Relaxed structures from a DFT study of these cases:
- H2O adsorbed on a full inhibitor layer of thiophene (bound by thiophene → C4H3S* + ½ H2; 4.7 per nm²) on bare Cu(111)
- the reaction C4H3S* + H2O → thiophene + OH* at a full inhibitor layer of thiophene (bound by thiophene → C4H3S* + ½ H2; 4.7 per nm²) on bare Cu(111)

They can include metastable forms and reference structures, such as a clean host or a free molecule. Learned potentials proposed many of the starting structures, and made any amorphous part.

A slab (C28Cu108H23OS7), relaxed in r2SCAN+rVV10 with the first 54 atoms held:
167
Lattice="13.0813 0 0 -6.5407 11.3288 0 0 0 27.5" pbc="T T F"
Cu 2.907 0 6
Cu 7.267 0 6
Cu 11.628 0 6
Cu 0.727 1.259 6
Cu 5.087 1.259 6
Cu 9.448 1.259 6
Cu -1.454 2.518 6
Cu 2.907 2.518 6
Cu 7.267 2.518 6
Cu 0.727 3.776 6
Cu 5.087 3.776 6
Cu 9.448 3.776 6
Cu -1.454 5.035 6
Cu 2.907 5.035 6
Cu 7.267 5.035 6
Cu -3.634 6.294 6
Cu 0.727 6.294 6
Cu 5.087 6.294 6
Cu -1.454 7.553 6
Cu 2.907 7.553 6
Cu 7.267 7.553 6
Cu -3.634 8.811 6
Cu 0.727 8.811 6
Cu 5.087 8.811 6
Cu -5.814 10.07 6
Cu -1.453 10.07 6
Cu 2.907 10.07 6
Cu 1.454 0 8.055
Cu 5.814 0 8.055
Cu 10.174 0 8.055
Cu -0.727 1.259 8.055
Cu 3.634 1.259 8.055
Cu 7.994 1.259 8.055
Cu 1.454 2.518 8.055
Cu 5.814 2.518 8.055
Cu 10.174 2.518 8.055
Cu -0.727 3.776 8.055
Cu 3.634 3.776 8.055
Cu 7.994 3.776 8.055
Cu -2.907 5.035 8.055
Cu 1.454 5.035 8.055
Cu 5.814 5.035 8.055
Cu -0.727 6.294 8.055
Cu 3.634 6.294 8.055
Cu 7.994 6.294 8.055
Cu -2.907 7.553 8.055
Cu 1.454 7.553 8.055
Cu 5.814 7.553 8.055
Cu -5.087 8.811 8.055
Cu -0.727 8.811 8.055
Cu 3.634 8.811 8.055
Cu -2.907 10.07 8.055
Cu 1.454 10.07 8.055
Cu 5.814 10.07 8.055
Cu 2.161 1.235 10.077
Cu 6.53 1.249 10.078
Cu 10.893 1.281 10.127
Cu -0.015 2.481 10.108
Cu 4.358 2.502 10.068
Cu 8.718 2.476 10.133
Cu -2.18 3.773 10.087
Cu 2.168 3.773 10.055
Cu 6.518 3.755 10.086
Cu -0.012 5.05 10.123
Cu 8.718 5.027 10.064
Cu -2.17 6.276 10.134
Cu 2.173 6.292 10.077
Cu 6.531 6.299 10.081
Cu -0.015 7.533 10.126
Cu 4.333 7.527 10.145
Cu 8.694 7.562 10.131
Cu -2.193 8.797 10.072
Cu 2.206 8.806 10.135
Cu 6.536 8.806 10.113
Cu -4.349 10.042 10.148
Cu 4.348 10.046 10.102
Cu -0.007 10.051 10.064
Cu 2.189 11.314 10.083
Cu 6.539 11.311 10.089
Cu 4.328 0.015 10.16
Cu 4.386 5.03 10.155
Cu 2.887 2.522 12.022
Cu 7.259 4.992 12.041
Cu 0.689 11.314 12.05
Cu 7.279 2.485 12.13
Cu 0.748 3.757 12.05
Cu 9.401 3.767 12.088
Cu 2.896 4.991 12.069
Cu 9.408 6.245 12.071
Cu 0.712 8.841 12.071
Cu 5.059 8.824 12.136
Cu -1.446 10.078 12.077
Cu 5.095 11.328 12.058
Cu 2.887 0.032 12.219
Cu 0.701 1.234 12.181
Cu 9.441 1.212 12.231
Cu 5.109 1.275 12.201
Cu -1.434 2.544 12.217
Cu 5.037 3.723 12.209
Cu -1.473 5.013 12.228
Cu 0.741 6.28 12.211
Cu 5.117 6.255 12.225
Cu 2.854 7.524 12.24
Cu -1.448 7.573 12.192
Cu 7.246 7.55 12.203
Cu -3.598 8.771 12.227
Cu 7.24 10.046 12.152
Cu 2.896 10.079 12.234
C 1.745 0.304 13.83
C 5.968 7.07 13.842
C -2.374 8.5 13.841
C 5.328 2.596 13.87
C -1.526 3.687 13.878
C 1.939 6.714 13.879
C 2.932 11.231 13.887
H 1.622 2.427 14.353
H 7.789 6.009 14.412
H -1.715 10.523 14.378
H 11.558 0.12 14.499
C 1.381 1.404 14.624
H 0.389 4.401 14.636
H 0.51 8.193 14.61
H 3.766 1.295 14.652
S 6.664 3.391 14.655
S 10.015 3.445 14.663
S 2.839 5.455 14.705
C 6.997 6.685 14.709
C -1.921 9.507 14.706
S -5.25 10.197 14.718
C 10.514 0.098 14.797
S -2.602 7.072 14.811
C 1.163 7.359 14.845
S 4.911 8.126 14.753
S 1.442 11.276 14.798
C 4.65 1.879 14.859
C -0.644 4.157 14.852
C 0.768 1.084 15.856
C 6.915 7.209 16.016
C -5.897 11.063 16.047
C 10.117 0.287 16.135
C -1.197 4.31 16.141
C -1.782 9.126 16.053
C 5.194 1.979 16.157
C 6.305 2.783 16.211
C 10.554 3.972 16.197
C 2.173 5.801 16.242
C 1.29 6.851 16.157
C 5.821 8.016 16.196
C 8.751 0.236 16.297
C -2.124 7.812 16.27
H 0.445 1.827 16.574
H 7.629 6.983 16.798
H -1.445 9.796 16.835
H 10.81 0.47 16.947
H 6.777 10.541 16.899
H 4.761 1.493 17.024
H -0.631 4.66 16.995
H 0.747 7.25 17.005
H 6.893 3.06 17.074
H 9.899 3.971 17.056
H 2.466 5.237 17.116
H 5.462 8.491 17.097
H 8.181 0.355 17.207
H -2.099 7.259 17.197
H 2.992 9.59 17.226
H 2.952 8.077 17.296
O 3.18 8.853 17.823

A slab (C28Cu108H23OS7), relaxed in r2SCAN+rVV10 with the first 54 atoms held:
167
Lattice="13.0813 0 0 -6.5407 11.3288 0 0 0 27.5" pbc="T T F"
Cu 2.907 0 6
Cu 7.267 0 6
Cu 11.628 0 6
Cu 0.727 1.259 6
Cu 5.087 1.259 6
Cu 9.448 1.259 6
Cu -1.454 2.518 6
Cu 2.907 2.518 6
Cu 7.267 2.518 6
Cu 0.727 3.776 6
Cu 5.087 3.776 6
Cu 9.448 3.776 6
Cu -1.454 5.035 6
Cu 2.907 5.035 6
Cu 7.267 5.035 6
Cu -3.634 6.294 6
Cu 0.727 6.294 6
Cu 5.087 6.294 6
Cu -1.454 7.553 6
Cu 2.907 7.553 6
Cu 7.267 7.553 6
Cu -3.634 8.811 6
Cu 0.727 8.811 6
Cu 5.087 8.811 6
Cu -5.814 10.07 6
Cu -1.453 10.07 6
Cu 2.907 10.07 6
Cu 1.454 0 8.055
Cu 5.814 0 8.055
Cu 10.174 0 8.055
Cu -0.727 1.259 8.055
Cu 3.634 1.259 8.055
Cu 7.994 1.259 8.055
Cu 1.454 2.518 8.055
Cu 5.814 2.518 8.055
Cu 10.174 2.518 8.055
Cu -0.727 3.776 8.055
Cu 3.634 3.776 8.055
Cu 7.994 3.776 8.055
Cu -2.907 5.035 8.055
Cu 1.454 5.035 8.055
Cu 5.814 5.035 8.055
Cu -0.727 6.294 8.055
Cu 3.634 6.294 8.055
Cu 7.994 6.294 8.055
Cu -2.907 7.553 8.055
Cu 1.454 7.553 8.055
Cu 5.814 7.553 8.055
Cu -5.087 8.811 8.055
Cu -0.727 8.811 8.055
Cu 3.634 8.811 8.055
Cu -2.907 10.07 8.055
Cu 1.454 10.07 8.055
Cu 5.814 10.07 8.055
Cu 2.162 1.235 10.076
Cu 6.53 1.25 10.077
Cu 10.893 1.282 10.126
Cu -0.015 2.481 10.109
Cu 4.358 2.502 10.068
Cu 8.718 2.476 10.134
Cu -2.179 3.773 10.087
Cu 2.168 3.773 10.055
Cu 6.518 3.756 10.087
Cu -0.011 5.05 10.124
Cu 8.718 5.028 10.064
Cu -2.17 6.276 10.133
Cu 2.174 6.291 10.078
Cu 6.531 6.3 10.081
Cu -0.014 7.532 10.124
Cu 4.334 7.527 10.145
Cu 8.695 7.562 10.131
Cu -2.192 8.797 10.07
Cu 2.207 8.806 10.135
Cu 6.537 8.807 10.113
Cu -4.349 10.042 10.146
Cu 4.348 10.046 10.1
Cu -0.007 10.051 10.064
Cu 2.189 11.314 10.084
Cu 6.539 11.311 10.089
Cu 4.328 0.013 10.161
Cu 4.387 5.031 10.156
Cu 2.886 2.521 12.022
Cu 7.259 4.992 12.042
Cu 0.688 11.314 12.048
Cu 11.636 -0.001 12.058
Cu 7.277 2.485 12.133
Cu 0.749 3.757 12.051
Cu 9.401 3.768 12.088
Cu 2.896 4.991 12.07
Cu 9.408 6.245 12.072
Cu 0.714 8.841 12.07
Cu 5.06 8.825 12.134
Cu -1.446 10.075 12.078
Cu 2.885 0.033 12.219
Cu 0.7 1.233 12.179
Cu 9.442 1.214 12.232
Cu 5.108 1.273 12.198
Cu -1.434 2.545 12.217
Cu 5.036 3.722 12.209
Cu -1.473 5.013 12.229
Cu 0.742 6.281 12.212
Cu 5.119 6.256 12.228
Cu 2.855 7.524 12.242
Cu -1.447 7.571 12.188
Cu 7.248 7.551 12.205
Cu -3.595 8.772 12.225
Cu 7.242 10.047 12.153
Cu 2.897 10.08 12.235
C 1.738 0.297 13.831
C 5.975 7.07 13.845
C -2.361 8.5 13.838
C 5.321 2.594 13.868
C -1.531 3.686 13.877
C 1.939 6.718 13.881
C 2.957 11.233 13.886
H 1.609 2.419 14.355
H 7.79 6.002 14.417
H -1.694 10.522 14.374
H 11.589 0.094 14.489
H 3.766 1.279 14.643
C 1.38 1.394 14.63
H 0.383 4.405 14.636
H 0.508 8.196 14.612
S 6.65 3.394 14.659
S 10.01 3.439 14.662
S 2.838 5.458 14.707
C 6.999 6.679 14.714
C -1.91 9.508 14.703
S -5.234 10.187 14.726
C 10.546 0.089 14.791
S -2.605 7.077 14.811
C 1.161 7.362 14.847
S 4.917 8.127 14.755
S 1.472 11.302 14.803
C 4.646 1.868 14.853
C -0.649 4.156 14.852
C 0.789 1.07 15.872
C 6.914 7.199 16.022
C 10.157 0.291 16.129
C -1.203 4.305 16.142
C -1.788 9.132 16.053
C -5.864 11.048 16.065
C 5.187 1.967 16.153
C 6.292 2.778 16.212
C 10.549 3.963 16.197
C 2.169 5.802 16.243
C 1.285 6.852 16.158
C 5.822 8.009 16.201
C 8.791 0.261 16.296
C -2.139 7.82 16.271
H 0.473 1.812 16.595
H 7.623 6.967 16.807
H -1.456 9.803 16.836
H 10.855 0.468 16.938
H 6.828 10.524 16.924
H 4.755 1.476 17.017
H -0.637 4.654 16.996
H 0.74 7.248 17.006
H 6.877 3.055 17.077
H 9.895 3.956 17.057
H 2.459 5.237 17.117
H 5.461 8.484 17.102
H 8.226 0.397 17.207
H -2.128 7.271 17.201
H 2.997 9.597 17.219
H 2.948 8.084 17.299
O 3.181 8.862 17.82

A slab (C28Cu108H21S7), relaxed in r2SCAN+rVV10 with the first 54 atoms held:
164
Lattice="13.0813 0 0 -6.5407 11.3288 0 0 0 27.5" pbc="T T F"
Cu 2.907 0 6
Cu 7.267 0 6
Cu 11.628 0 6
Cu 0.727 1.259 6
Cu 5.087 1.259 6
Cu 9.448 1.259 6
Cu -1.454 2.518 6
Cu 2.907 2.518 6
Cu 7.267 2.518 6
Cu 0.727 3.776 6
Cu 5.087 3.776 6
Cu 9.448 3.776 6
Cu -1.454 5.035 6
Cu 2.907 5.035 6
Cu 7.267 5.035 6
Cu -3.634 6.294 6
Cu 0.727 6.294 6
Cu 5.087 6.294 6
Cu -1.454 7.553 6
Cu 2.907 7.553 6
Cu 7.267 7.553 6
Cu -3.634 8.811 6
Cu 0.727 8.811 6
Cu 5.087 8.811 6
Cu -5.814 10.07 6
Cu -1.453 10.07 6
Cu 2.907 10.07 6
Cu 1.454 0 8.055
Cu 5.814 0 8.055
Cu 10.174 0 8.055
Cu -0.727 1.259 8.055
Cu 3.634 1.259 8.055
Cu 7.994 1.259 8.055
Cu 1.454 2.518 8.055
Cu 5.814 2.518 8.055
Cu 10.174 2.518 8.055
Cu -0.727 3.776 8.055
Cu 3.634 3.776 8.055
Cu 7.994 3.776 8.055
Cu -2.907 5.035 8.055
Cu 1.454 5.035 8.055
Cu 5.814 5.035 8.055
Cu -0.727 6.294 8.055
Cu 3.634 6.294 8.055
Cu 7.994 6.294 8.055
Cu -2.907 7.553 8.055
Cu 1.454 7.553 8.055
Cu 5.814 7.553 8.055
Cu -5.087 8.811 8.055
Cu -0.727 8.811 8.055
Cu 3.634 8.811 8.055
Cu -2.907 10.07 8.055
Cu 1.454 10.07 8.055
Cu 5.814 10.07 8.055
Cu 13.051 0.006 10.136
Cu 2.164 1.235 10.066
Cu 6.534 1.241 10.077
Cu 10.91 1.277 10.131
Cu -0.014 2.486 10.13
Cu 4.367 2.489 10.091
Cu 8.71 2.472 10.143
Cu 6.534 3.742 10.085
Cu 2.171 3.761 10.057
Cu 10.901 3.768 10.079
Cu -0.007 5.047 10.125
Cu 4.39 5.047 10.119
Cu 8.717 5.03 10.055
Cu -2.172 6.276 10.124
Cu 2.173 6.284 10.079
Cu 6.534 6.298 10.081
Cu -0.016 7.526 10.112
Cu 8.697 7.571 10.122
Cu -2.19 8.797 10.078
Cu 2.195 8.792 10.097
Cu 6.529 8.796 10.088
Cu -0.025 10.048 10.082
Cu -4.347 10.062 10.12
Cu 4.367 10.064 10.111
Cu 2.197 11.32 10.093
Cu 4.346 0 10.187
Cu 4.331 7.535 10.154
Cu 7.268 4.988 12.035
Cu 0.727 11.277 12.047
Cu 2.914 2.521 12.05
Cu 0.775 3.775 12.067
Cu 5.063 3.765 12.125
Cu 9.397 3.788 12.061
Cu 2.93 4.983 12.054
Cu 9.412 6.262 12.062
Cu 0.715 8.818 12.06
Cu 5.078 8.824 12.141
Cu 2.901 10.004 12.127
Cu 7.238 10.038 12.069
Cu 11.601 0.01 12.22
Cu 2.885 0.054 12.206
Cu 0.746 1.266 12.219
Cu 5.122 1.264 12.234
Cu 9.484 1.262 12.212
Cu 7.284 2.446 12.2
Cu -1.43 2.597 12.221
Cu -1.467 5.03 12.216
Cu 0.752 6.279 12.222
Cu 5.124 6.264 12.23
Cu 2.858 7.501 12.238
Cu 7.262 7.547 12.19
Cu -1.445 7.553 12.163
Cu -3.631 8.807 12.196
Cu -1.454 10.034 12.171
C 5.988 7.088 13.834
C -2.513 8.703 13.84
C 10.224 0.409 13.857
C 1.854 0.75 13.857
C 6.253 2.141 13.869
C -1.571 3.79 13.878
C 1.797 6.832 13.898
H 7.84 6.076 14.42
H 2.868 2.543 14.598
S 5.869 3.675 14.617
H 0.467 4.072 14.599
H 0.495 8.433 14.6
S 2.47 10.684 14.553
H -2.376 10.751 14.58
H 6.321 0.12 14.666
H 11.998 1.332 14.721
S 9.974 3.759 14.714
C 7.081 6.81 14.667
S -2.357 7.165 14.658
S 4.987 8.246 14.677
S -5.392 10.718 14.681
C 2.364 1.61 14.838
C -0.588 4.018 14.844
S 2.716 5.618 14.762
C -2.27 9.695 14.795
C 11.152 0.673 14.864
C 6.111 1.164 14.853
C 1.155 7.611 14.863
C 7.095 7.512 15.894
C 6.014 8.341 16.044
C 10.889 0.049 16.103
C 5.694 1.637 16.117
C 5.507 2.995 16.147
C -1.964 9.222 16.09
C 3.215 10.605 16.093
C 2.179 1.17 16.163
C -1.063 4.173 16.163
C 1.405 7.245 16.201
C -1.974 7.853 16.175
C -5.016 11.291 16.242
C 10.65 4.067 16.251
C 2.244 6.163 16.31
H 7.873 7.395 16.639
H 5.755 8.968 16.884
H -1.771 9.873 16.934
H 2.776 10.035 16.899
H 11.515 0.186 16.977
H 5.548 0.998 16.979
H 2.523 1.72 17.031
H 5.224 3.617 16.984
H -0.418 4.353 17.014
H -1.774 7.224 17.03
H 10.028 4.126 17.132
H 0.976 7.757 17.053
H -5.265 10.723 17.126
H 2.606 5.686 17.209

A slab (C24Cu108H19OS6), relaxed in r2SCAN+rVV10 with the first 54 atoms held:
158
Lattice="13.0813 0 0 -6.5407 11.3288 0 0 0 27.5" pbc="T T F"
Cu 2.907 0 6
Cu 7.267 0 6
Cu 11.628 0 6
Cu 0.727 1.259 6
Cu 5.087 1.259 6
Cu 9.448 1.259 6
Cu -1.454 2.518 6
Cu 2.907 2.518 6
Cu 7.267 2.518 6
Cu 0.727 3.776 6
Cu 5.087 3.776 6
Cu 9.448 3.776 6
Cu -1.454 5.035 6
Cu 2.907 5.035 6
Cu 7.267 5.035 6
Cu -3.634 6.294 6
Cu 0.727 6.294 6
Cu 5.087 6.294 6
Cu -1.454 7.553 6
Cu 2.907 7.553 6
Cu 7.267 7.553 6
Cu -3.634 8.811 6
Cu 0.727 8.811 6
Cu 5.087 8.811 6
Cu -5.814 10.07 6
Cu -1.453 10.07 6
Cu 2.907 10.07 6
Cu 1.454 0 8.055
Cu 5.814 0 8.055
Cu 10.174 0 8.055
Cu -0.727 1.259 8.055
Cu 3.634 1.259 8.055
Cu 7.994 1.259 8.055
Cu 1.454 2.518 8.055
Cu 5.814 2.518 8.055
Cu 10.174 2.518 8.055
Cu -0.727 3.776 8.055
Cu 3.634 3.776 8.055
Cu 7.994 3.776 8.055
Cu -2.907 5.035 8.055
Cu 1.454 5.035 8.055
Cu 5.814 5.035 8.055
Cu -0.727 6.294 8.055
Cu 3.634 6.294 8.055
Cu 7.994 6.294 8.055
Cu -2.907 7.553 8.055
Cu 1.454 7.553 8.055
Cu 5.814 7.553 8.055
Cu -5.087 8.811 8.055
Cu -0.727 8.811 8.055
Cu 3.634 8.811 8.055
Cu -2.907 10.07 8.055
Cu 1.454 10.07 8.055
Cu 5.814 10.07 8.055
Cu 4.335 0.024 10.147
Cu 2.164 1.235 10.066
Cu 6.537 1.248 10.085
Cu 10.909 1.262 10.107
Cu 0.003 2.492 10.135
Cu 4.373 2.5 10.087
Cu 8.709 2.478 10.144
Cu 6.54 3.744 10.096
Cu -2.173 3.765 10.089
Cu 2.158 3.761 10.085
Cu 0 5.036 10.13
Cu 4.396 5.04 10.115
Cu 8.722 5.031 10.067
Cu -2.181 6.285 10.116
Cu 2.17 6.28 10.08
Cu 6.535 6.291 10.09
Cu -0.035 7.528 10.114
Cu 8.688 7.563 10.131
Cu -2.201 8.803 10.073
Cu 2.189 8.781 10.093
Cu 6.524 8.788 10.093
Cu -4.342 10.049 10.146
Cu -0.009 10.056 10.055
Cu 4.369 10.053 10.111
Cu 2.2 11.324 10.088
Cu 6.513 11.325 10.131
Cu 4.327 7.526 10.154
Cu 2.938 2.507 12.044
Cu 0.752 11.291 12.047
Cu 11.615 2.488 12.134
Cu 5.076 3.765 12.144
Cu 9.421 3.786 12.083
Cu 2.95 4.995 12.053
Cu 7.282 4.982 12.055
Cu -1.503 5.105 12.149
Cu 9.393 6.259 12.095
Cu 0.698 8.847 12.055
Cu 2.887 10.008 12.107
Cu 7.237 10.012 12.082
Cu -1.445 10.097 12.059
Cu 2.918 0.024 12.226
Cu 0.768 1.206 12.183
Cu 5.122 1.263 12.217
Cu 9.49 1.271 12.209
Cu 7.302 2.457 12.232
Cu 0.835 3.772 12.154
Cu 0.732 6.322 12.182
Cu 5.109 6.255 12.227
Cu 7.239 7.533 12.208
Cu -1.472 7.615 12.186
Cu 5.06 8.811 12.152
Cu 5.048 11.309 12.222
Cu 2.839 7.506 12.251
Cu -3.625 8.763 12.257
O -0.676 3.817 13.44
C 1.842 0.652 13.849
C 5.87 7.113 13.847
C 10.379 0.583 13.876
C 6.239 2.111 13.864
C 1.655 6.872 13.89
C -2.435 8.066 13.899
H -0.659 3.936 14.396
H 6.191 0.039 14.536
H 7.709 6.128 14.492
H 0.572 8.648 14.542
H -2.291 10.141 14.544
H 2.496 2.607 14.574
S 5.742 3.599 14.642
S 2.593 10.949 14.639
C 5.936 1.07 14.747
H 12.163 1.545 14.68
C 6.935 6.852 14.717
S 4.819 8.255 14.658
S -5.317 10.577 14.677
C 2.095 1.628 14.819
S 2.402 5.573 14.79
S -2.512 6.57 14.806
C 1.122 7.756 14.831
C -2.333 9.097 14.836
C 11.28 0.949 14.878
C 6.898 7.556 15.943
C 5.318 1.466 15.955
C 5.133 2.821 16.043
C 1.797 1.239 16.142
C 5.803 8.372 16.056
C 10.97 0.464 16.168
C 1.323 7.402 16.179
C -2.33 8.692 16.188
C 3.282 11.04 16.202
C -5.232 11.285 16.227
C 2.015 6.224 16.321
C -2.418 7.331 16.335
H 5.022 0.773 16.733
H 7.652 7.449 16.714
H 4.712 3.388 16.86
H 5.508 9.001 16.883
H 11.571 0.678 17.044
H 1.949 1.876 17.005
H 0.956 7.984 17.016
H -2.266 9.381 17.022
H 2.804 10.581 17.054
H -5.52 10.736 17.11
H 2.304 5.726 17.235
H -2.41 6.755 17.249

A slab (C24Cu108H19OS6), relaxed in r2SCAN+rVV10 with the first 54 atoms held:
158
Lattice="13.0813 0 0 -6.5407 11.3288 0 0 0 27.5" pbc="T T F"
Cu 2.907 0 6
Cu 7.267 0 6
Cu 11.628 0 6
Cu 0.727 1.259 6
Cu 5.087 1.259 6
Cu 9.448 1.259 6
Cu -1.454 2.518 6
Cu 2.907 2.518 6
Cu 7.267 2.518 6
Cu 0.727 3.776 6
Cu 5.087 3.776 6
Cu 9.448 3.776 6
Cu -1.454 5.035 6
Cu 2.907 5.035 6
Cu 7.267 5.035 6
Cu -3.634 6.294 6
Cu 0.727 6.294 6
Cu 5.087 6.294 6
Cu -1.454 7.552 6
Cu 2.907 7.552 6
Cu 7.267 7.552 6
Cu -3.634 8.811 6
Cu 0.727 8.811 6
Cu 5.087 8.811 6
Cu -5.814 10.07 6
Cu -1.454 10.07 6
Cu 2.907 10.07 6
Cu 1.454 0 8.056
Cu 5.814 0 8.056
Cu 10.174 0 8.056
Cu -0.727 1.259 8.056
Cu 3.634 1.259 8.056
Cu 7.994 1.259 8.056
Cu 1.454 2.518 8.056
Cu 5.814 2.518 8.056
Cu 10.174 2.518 8.056
Cu -0.727 3.776 8.056
Cu 3.634 3.776 8.056
Cu 7.994 3.776 8.056
Cu -2.907 5.035 8.056
Cu 1.454 5.035 8.056
Cu 5.814 5.035 8.056
Cu -0.727 6.294 8.056
Cu 3.634 6.294 8.056
Cu 7.994 6.294 8.056
Cu -2.907 7.552 8.056
Cu 1.454 7.552 8.056
Cu 5.814 7.552 8.056
Cu -5.087 8.811 8.056
Cu -0.727 8.811 8.056
Cu 3.634 8.811 8.056
Cu -2.907 10.07 8.056
Cu 1.454 10.07 8.056
Cu 5.814 10.07 8.056
Cu 4.335 0.024 10.148
Cu 2.165 1.235 10.067
Cu 6.537 1.249 10.085
Cu 10.909 1.262 10.107
Cu 0.004 2.493 10.134
Cu 4.374 2.501 10.089
Cu 8.71 2.478 10.143
Cu 6.54 3.744 10.096
Cu -2.172 3.767 10.089
Cu 2.159 3.761 10.086
Cu 0.001 5.037 10.13
Cu 4.397 5.041 10.116
Cu 8.722 5.032 10.065
Cu -2.18 6.285 10.117
Cu 2.171 6.281 10.081
Cu 6.536 6.292 10.089
Cu -0.034 7.528 10.114
Cu 8.689 7.564 10.13
Cu -2.2 8.803 10.073
Cu 2.191 8.783 10.094
Cu 6.525 8.789 10.092
Cu -4.341 10.049 10.148
Cu -0.009 10.056 10.055
Cu 4.368 10.054 10.113
Cu 2.2 11.324 10.089
Cu 6.513 11.324 10.13
Cu 4.327 7.527 10.155
Cu 2.937 2.506 12.046
Cu 0.751 11.292 12.046
Cu 11.617 2.488 12.131
Cu 5.075 3.765 12.147
Cu 9.423 3.788 12.081
Cu 2.95 4.995 12.054
Cu 7.282 4.983 12.053
Cu 9.394 6.259 12.093
Cu 0.698 8.847 12.054
Cu 2.888 10.008 12.114
Cu 7.237 10.012 12.082
Cu -1.446 10.097 12.06
Cu 2.916 0.026 12.23
Cu 0.765 1.204 12.182
Cu 5.121 1.262 12.218
Cu 9.489 1.274 12.207
Cu 7.303 2.458 12.23
Cu 0.836 3.772 12.153
Cu -1.502 5.106 12.152
Cu 0.733 6.322 12.183
Cu 5.11 6.257 12.226
Cu 7.241 7.534 12.206
Cu -1.471 7.616 12.186
Cu 5.062 8.811 12.152
Cu 5.049 11.31 12.221
Cu 2.84 7.506 12.252
Cu -3.624 8.764 12.259
O -0.676 3.811 13.441
C 5.881 7.107 13.845
C 10.351 0.578 13.873
C 1.828 0.653 13.851
C 6.243 2.12 13.863
C 1.649 6.87 13.893
C -2.434 8.071 13.9
H -0.651 3.92 14.398
H 6.185 0.048 14.535
H 7.718 6.109 14.478
H 0.558 8.641 14.54
H -2.281 10.145 14.547
H 2.445 2.621 14.571
S 5.733 3.608 14.633
S 2.579 10.916 14.622
C 5.924 1.079 14.74
H 12.14 1.525 14.683
C 6.947 6.835 14.71
S 4.837 8.247 14.666
S -5.305 10.569 14.682
C 2.063 1.636 14.819
S 2.407 5.579 14.795
S -2.506 6.575 14.805
C 1.116 7.757 14.831
C -2.323 9.1 14.838
C 11.263 0.917 14.874
C 5.284 1.476 15.938
C 6.915 7.529 15.942
C 5.099 2.83 16.023
C 1.772 1.244 16.143
C 5.824 8.349 16.062
C 10.972 0.392 16.153
C 1.33 7.413 16.18
C -2.311 8.693 16.189
C 3.29 10.961 16.179
C -5.232 11.282 16.231
C 2.03 6.239 16.325
C -2.401 7.332 16.335
H 4.974 0.783 16.71
H 7.67 7.413 16.71
H 4.664 3.397 16.832
H 5.533 8.972 16.895
H 11.584 0.581 17.025
H 1.914 1.886 17.004
H 0.965 7.998 17.015
H -2.241 9.381 17.024
H 2.83 10.466 17.021
H -5.509 10.728 17.115
H 2.328 5.75 17.24
H -2.387 6.755 17.248
